Computed values

* trinickel silicide (Pm3̄m), Br diffusing interstitially, Br kicks out a host Si in its rest configuration, highest-energy saddle point for 3D diffusion, 6×Ni and 1×Si around Br, displaced host Ni: r²SCAN vibrational energy ħω of Br in the fixed host (lowest of three modes) 20 meV, vibrational energy ħω of Br in the fixed host (middle of three modes) 32 meV, vibrational energy ħω of Br in the fixed host (highest of three modes) 41 meV